DFT results

## Y2Ru3Al in P63/mmc
r²SCAN results
shear modulus: 43.7 GPa
Young's modulus: 119 GPa
Poisson ratio: 0.36
density: 7.80 g/cm³
hydrostatic bulk modulus: 141 GPa
universal anisotropy index: 0.53